Calculated properties

monoclinic GaAlBSb3 (Cm) | r2SCAN meta-GGA | lattice constant a 7.161 Å | unit-cell edge length b 12.41 Å | c-axis length 7.211 Å | density 5.195 g/cc | mean distance to the closest neighbouring atom 2.441 Å | β angle of the conventional unit cell 109.4 degrees
monoclinic Pt4Au8GaSn11 (C2) | r2SCAN meta-GGA | lattice constant a 12.66 Å | unit-cell edge length b 7.289 Å | c-axis length 11.98 Å
Ta3NbRu4 (P4/mmm), Pt substituting for Ru (site 4 of 4), 12.5% Pt | r2SCAN meta-GGA | lattice constant a 3.023 Å | c-axis length 27.90 Å | mean dopant–neighbour distance over the 13 closest atoms 2.959 Å | relative change in mean atomic volume 0.668 %
trigonal V10Si6C (P-31m), tungsten replacing vanadium (site 3 of 3), on 1 of 20 sublattice sites | r2SCAN meta-GGA | lattice constant a 7.112 Å | c-axis length 4.796 Å | mean shortest interatomic distance from the doping site 2.117 Å | relative change in mean atomic volume 0.429 %
trigonal Ba3Fe2ZnO9 (P-3m1), strontium replacing barium (site 1 of 2), on 1 of 6 sublattice sites | r2SCAN meta-GGA | lattice constant a 5.553 Å | c-axis length 6.846 Å | mean dopant–neighbour distance over the 12 closest atoms 2.748 Å | relative change in mean atomic volume -1.395 %
Co2BiO6 (P-31m) | r2SCAN meta-GGA | lattice constant a 4.865 Å | c-axis length 4.609 Å | density 7.433 g/cc | mean distance to the closest neighbouring atom 1.884 Å | shortest interatomic distance 1.841 Å
Zn4S2SeTe (P-4m2), O substituting for S, 1 in 8 | r2SCAN meta-GGA | lattice constant a 3.975 Å | c-axis length 11.04 Å | mean dopant–neighbour distance over the 4 closest atoms 2.066 Å | relative change in mean atomic volume -2.834 %
monoclinic Sc2Ni2Si (C2/c) | r2SCAN meta-GGA | lattice constant a 8.635 Å | unit-cell edge length b 5.060 Å | c-axis length 7.172 Å | density 5.137 g/cc | mean distance to the closest neighbouring atom 2.472 Å | β angle of the conventional unit cell 103.8 degrees
orthorhombic Nb2Au (Fmmm) | r2SCAN meta-GGA | lattice constant a 3.612 Å | unit-cell edge length b 4.289 Å | c-axis length 13.63 Å | density 12.04 g/cc | mean distance to the closest neighbouring atom 2.804 Å | average nearest-neighbor distance around Nb (CN = 12) 2.944 Å
NpAl3 (Pm-3m), Nb substituting for Np, 1 in 8 | DFT (PBEsol) (remark: not the ground state) | lattice constant a 4.177 Å | mean dopant–neighbour distance over the 12 closest atoms 2.904 Å | relative change in mean atomic volume -2.476 %
monoclinic VSnPt2Se8 (P2/m) | r2SCAN+rVV10 | lattice constant a 6.549 Å | unit-cell edge length b 3.711 Å | c-axis length 10.81 Å
monoclinic SrGa4O7 (C2/c), calcium replacing gallium (site 2 of 2), on 1 of 8 sublattice sites | HSE06 hybrid DFT | lattice constant a 13.72 Å | unit-cell edge length b 9.452 Å | c-axis length 5.760 Å | mean dopant–neighbour distance over the 4 closest atoms 2.206 Å | relative change in mean atomic volume 4.723 %
orthorhombic V4N3 (Fmmm) | r2SCAN meta-GGA | lattice constant a 5.749 Å | unit-cell edge length b 5.756 Å | c-axis length 7.967 Å | density 6.192 g/cc | mean distance to the closest neighbouring atom 2.009 Å | average nearest-neighbor distance around V (CN = 4) 2.023 Å
tetragonal TiRhCoIn (I-4m2) | r2SCAN meta-GGA | lattice constant a 4.388 Å | c-axis length 6.200 Å
trigonal YPdTl (P31m), indium replacing thallium, on 1 of 9 sublattice sites | r2SCAN meta-GGA | lattice constant a 7.813 Å | c-axis length 3.767 Å | mean dopant–neighbour distance over the 4 closest atoms 2.807 Å | relative change in mean atomic volume -0.181 %
In3Ga3N2As4 (Cm), C substituting for N, 1 in 6 | r2SCAN meta-GGA | lattice constant a 6.762 Å | unit-cell edge length b 11.63 Å | c-axis length 6.767 Å | mean shortest interatomic distance from the doping site 1.970 Å | relative change in mean atomic volume 0.278 %
cubic NiSi2 (Fm-3m), silver replacing silicon, on 1 of 16 sublattice sites | r2SCAN meta-GGA | lattice constant a 5.403 Å | mean dopant–neighbour distance over the 4 closest atoms 2.473 Å | relative change in mean atomic volume 0.808 %
Hf4CN (I41md), P substituting for N, 1 in 6 | r2SCAN meta-GGA | lattice constant a 7.649 Å | c-axis length 6.670 Å | mean dopant–neighbour distance over the 6 closest atoms 2.431 Å | relative change in mean atomic volume 2.771 %
trirutile-type NiTa2O6, scandium replacing nickel, on 1 of 4 sublattice sites | r2SCAN meta-GGA | lattice constant a 4.749 Å | c-axis length 9.158 Å | mean dopant–neighbour distance over the 6 closest atoms 2.103 Å | relative change in mean atomic volume 1.399 %
MAX-phase Nb2GaC, aluminum replacing gallium, on 1 of 8 sublattice sites | r2SCAN meta-GGA | lattice constant a 3.131 Å | c-axis length 13.62 Å | mean dopant–neighbour distance over the 12 closest atoms 2.986 Å | relative change in mean atomic volume 0.051 %
Sr3Pt (P312), La substituting for Sr, 1 in 18 | r2SCAN meta-GGA | lattice constant a 7.427 Å | c-axis length 7.083 Å | mean dopant–neighbour distance over the 2 closest atoms 2.790 Å | relative change in mean atomic volume -0.645 %
AgHg2BS4 (Pmn21), Au substituting for Hg, 1 in 8 | r2SCAN meta-GGA | lattice constant a 7.778 Å | unit-cell edge length b 6.614 Å | c-axis length 6.414 Å | mean dopant–neighbour distance over the 4 closest atoms 2.584 Å | relative change in mean atomic volume -0.963 %
monoclinic Sn3Ge8Si (Cm) | r2SCAN meta-GGA | lattice constant a 15.46 Å | unit-cell edge length b 4.134 Å | c-axis length 9.921 Å
cubic Mo6IrPt (Pm-3) | r2SCAN meta-GGA | lattice constant a 4.983 Å
Si2Te, chlorine replacing tellurium in a sheet, on 1 of 8 sublattice sites | r2SCAN meta-GGA | lattice constant a 3.788 Å | unit-cell edge length b 4.018 Å | vertical height h between the lowest and highest atoms 7.338 Å | mean dopant–neighbour distance over the 2 closest atoms 2.342 Å | ΔA_atom/A_atom -0.567 %
InGaO3 II, arsenic replacing gallium, on 1 of 6 sublattice sites | HSE06 hybrid DFT | lattice constant a 3.346 Å | c-axis length 12.14 Å | mean dopant–neighbour distance over the 5 closest atoms 2.051 Å | relative change in mean atomic volume 2.229 %
tetragonal AgIn5 (I4/mcm), cadmium replacing indium (9-fold site), on 1 of 20 sublattice sites | r2SCAN meta-GGA | lattice constant a 7.240 Å | c-axis length 11.36 Å | mean dopant–neighbour distance over the 9 closest atoms 3.133 Å | relative change in mean atomic volume -0.934 %
trigonal Sc5AlN6 (P-3m1), yttrium replacing scandium (site 3 of 3), on 1 of 20 sublattice sites | r2SCAN meta-GGA | lattice constant a 3.148 Å | c-axis length 15.38 Å | mean dopant–neighbour distance over the 6 closest atoms 2.306 Å | relative change in mean atomic volume 1.303 %
L10 VIr (P4/mmm), Al substituting for V, 1 in 16 | r2SCAN meta-GGA | lattice constant a 2.749 Å | c-axis length 3.613 Å | mean dopant–neighbour distance over the 12 closest atoms 2.710 Å | relative change in mean atomic volume 0.082 %
Er2RuAu3Sn2 (P-4m2) | DFT (PBEsol) (remark: doubtful: the cells may differ in a second way, such as a distortion that only some of them made, so their differences needn't come from the stated change) | lattice constant a 4.567 Å | c-axis length 7.601 Å
cooperite (PtS), magnesium replacing platinum, with 6.25% magnesium | HSE06 hybrid DFT | lattice constant a 3.511 Å | c-axis length 6.089 Å | mean dopant–neighbour distance over the 4 closest atoms 2.472 Å | relative change in mean atomic volume 0.918 %
orthorhombic In6AsSb5 (Amm2) | DFT (PBEsol) | lattice constant a 17.17 Å | unit-cell edge length b 5.957 Å | c-axis length 6.185 Å | density 7.206 g/cc | mean distance to the closest neighbouring atom 2.918 Å | shortest interatomic distance 2.797 Å